Formula  Space group  Functional  Formation energy per atom [eV per atom]  observed
rhombohedral gallium fluoride  -  r²SCAN  -2.9  formation enthalpy -1164 kJ/mol, or -3.016 eV/atom
Fe7Ru2Si9  P-3m1  r²SCAN  -0.3  -
ScRuNOF6  Imm2  optB86b-vdW  -2.4  -
VRuSi  P63/mmc  r²SCAN  -0.5  -
AgInGa2As2S2  Pmc21  HSE  -0.5  -
Li2La2Pr4Ga  I4mm  r²SCAN  -0.1  -
gold monosulfide  P21/c  r2SCAN+rVV10  -0.1  -
MoB2O6  C2  HSE  -2.2  -
Li4UO5  I4/m  r²SCAN  -2.7  formation enthalpy -2639.4 kJ/mol, or -2.7356 eV/atom (298.15 K, solution calorimetry)
Cs7Li4TlTa4O16  P1  r2SCANh  -2.5  -
KB3Se5  Pna21  r²SCAN  -0.4  -
Cu2Be3B  R-3m  r²SCAN  0.0  -
PbLuMn2Te8  Amm2  r2SCAN+rVV10  -0.5  -
thallium antimonide  Pm-3m  r2SCAN+rVV10  0.2  -
V3B8  Fmmm  r²SCAN  -0.6  -
Ti5Pt5AlGe2Si2  I-4m2  r²SCAN  -1.0  -
barium ditelluride  P63/mmc  HSE06+D3  -1.1  -
YRe4Si2  Cmmm  r2SCAN+rVV10  -0.5  -
Fe6GeTe6S2  C222  r²SCAN  -0.2  -
BaAgP3  P212121  r²SCAN  -0.6  -
BaZnSi  P4/nmm  rev-vdW-DF2  -0.4  -
RhPdAl2  Fm-3m  r²SCAN  -1.0  -
Ca3YCoHf5Ti5SnO28  P1  r2SCAN+rVV10  -3.4  -
Al2GeSiTe2  R3m  r2SCAN+rVV10  -0.3  -
Ni2Cu2H3  Cmmm  r²SCAN  0.0  -
MgGa(BO3)(CO3)  R3  r2SCAN+rVV10  -2.3  -
HgZn2Be7Te10  C2  r2SCAN+rVV10  -0.4  -
Sc2TcAu  Fm-3m  r²SCAN  -0.5  -
Ba2N  P-6m2  rev-vdW-DF2  -0.4  -
Li2IrSi3  P63/mmc  r²SCAN  -0.5  -
Ca2RhVO6  P21/c  r2SCAN+U  -2.5  -
orthorhombic silver aluminate  -  r²SCAN  -2.1  -